compound	symmetry	system	method	remark	result
TiNbMo4	Cmmm	(100) surface, 8.9 Å film	PET-OMat-S (machine-learned potential)	-	surface energy 2.51 J/m2
ScAuCuGa(1 1 0)	No. 216	6.7 Å slab	HSE06 hybrid DFT	-	calculated band gap 0.00 eV
La4AsTe3	No. 65	Br_{Te} (site 2 of 2), on 1 of 12 sublattice sites	DFT-LDA	doubtful: it includes the strain energy of another functional's geometry	substitution energy -0.02 eV
ordered Ta0.5Nb0.5	No. 227	Hf_{Nb}, on 1 of 16 sublattice sites	HSE06 hybrid DFT	-	density of states within about 0.4 eV of the Fermi level 1.155 states/eV per atom
Zr6C5O	C2/m	-	r²SCAN+SOC	-	density of states within about 0.4 eV of the Fermi level 0.207 states/eV per atom
Ti3Ru2Sn3	No. 189	Ru_{Ti}^{0}, supercell size: 24 atoms	r2SCAN meta-GGA	-	density of states within about 0.4 eV of the Fermi level 0.581 states/eV per atom
PuB12	No. 225	-	DFT (PBEsol)	-	net moment 0.32 μB/atom
Hf5S4Se4Te2	No. 8	Bi_{Se} (site 3 of 4), on 1 of 8 sublattice sites	HSE06+D3(BJ)	-	calculated gap between filled and empty levels 0.000 eV
AuSn2Sb(11-20)	No. 166	6.3 Å slab	r2SCAN meta-GGA	-	work function 4.34 eV
Pb4Sn4Se2TeS5	No. 6	-	vdW-DF3-opt2	doubtful: it includes the strain energy of another functional's geometry	energy of mixing from Pb2Sn2SeTe3 and Pb2Sn2SeS3 in the R3m structure 13.35 meV/atom
LaSe2	Immm	(100) surface, 8.6 Å film	DFT-LDA	-	electron affinity 4.27 eV
ordered HfSe0.5Te1.5	No. 6	nanosheet, number of layers: 2	HISS	doubtful	electron affinity 4.76 eV